We ran evGW@r²SCAN on ordered Sn$_{0.25}$Si$_{0.75}$ (space group P3m1) and found that its calculated E$_g$ is 0.6 eV.
When YScCdAg (space group F$\bar{4}$3m) is calculated with optB88-vdW, the calculated E$_g$ is 0.0 eV.
We ran PBEsol+DMFT on VRuCo2 (space group P4/mmm) and found that its calculated E$_g$ is 0.0 eV.
We ran PBEsol+DMFT on Pb$_2$CuO$_2$F$_2$ (space group I4/mmm) (constrained to the Ba$_2$CuO$_2$F$_2$ lattice) and found that its calculated E$_g$ is 1.7 eV.
We ran HSE on LaLuCu$_2$O$_2$Se$_2$ (space group P4mm) (-1.6% axial strain in the [100] direction) and found that its calculated E$_g$ is 2.1 eV.
When TiSnTe$_4$ (space group P3m1) (ε$_{biax}$ = +1.5% in the (0001) plane, all other strains zero) is calculated with TM, the calculated E$_g$ is 0.0 eV.
We ran HSEsol on HfTi$_2$WN$_4$ (space group Pmm2) and found that its calculated E$_g$ is 0.0 eV.
We ran TM on GaBNSb (space group P3m1) and found that its calculated E$_g$ is 0.0 eV.
We ran GGA-PBEsol on VGe2 (space group I4/mmm) (+5.4% shear strain between [001] and [110]) and found that its calculated E$_g$ is 0.0 eV.
We ran evGW@r²SCAN on CsK$_2$Br$_3$ (space group Immm) (at 2 GPa) and found that its calculated E$_g$ is 7.9 eV.
We ran r²SCAN+D3(BJ)-ATM on KRhF6 (space group R-3) and found that its calculated E$_g$ is 0.0 eV.
We ran DFT-LDA on InGa$_3$AlP$_5$ (space group R3m) and found that its calculated E$_g$ is 1.0 eV.
We ran DFT-LDA on La$_6$Cu$_2$SiGeSe$_{14}$ (space group P3) (-1.2% axial strain in the [1$\bar{1}$00] direction) and found that its calculated E$_g$ is 1.4 eV.
We ran r²SCAN+D3(BJ) on Y2ScCu3O6 (space group C2/m) and found that its calculated E$_g$ is 2.7 eV.
When CuInGeO$_4$ (space group I$\bar{4}$) is calculated with GGA-PBEsol, the calculated E$_g$ is 0.0 eV.
We ran HSE on Bi$_2$O$_2$Se (space group I4/mmm) (+1.5% axial strain in the [001] direction) and found that its calculated E$_g$ is 1.2 eV.
We ran DFT-LDA on Y$_3$SbBi$_2$ (space group P$\bar{3}$m1) and found that its calculated E$_g$ is 0.0 eV.
We ran B3LYP on ordered Ge$_{0.25}$Si$_{0.75}$O$_2$ (space group Pmmm) and found that its calculated E$_g$ is 6.4 eV.
When Cs2HfBr5I (space group I4mm) (-2% uniaxial strain along [110]) is calculated with HSE, the calculated E$_g$ is 3.8 eV.
When In2Si2TeS5 (space group Cm) is calculated with r²SCAN+D3(BJ), the calculated E$_g$ is 1.5 eV.
When OsRuFe$_2$P$_8$ (space group C2/m) is calculated with GGA-PBEsol, the calculated E$_g$ is 0.3 eV.
We ran HSE06+D3(BJ) on TiBr$_2$Cl (space group P1) and found that its calculated E$_g$ is 2.3 eV.
We ran DFT-LDA on orthorhombic SiS2 (space group Ibam) and found that its calculated E$_g$ is 2.5 eV.
We ran DFT-LDA on BaIrRhO$_6$ (space group P312) (-1% axial strain in the [0001] direction) and found that its calculated E$_g$ is 0.0 eV.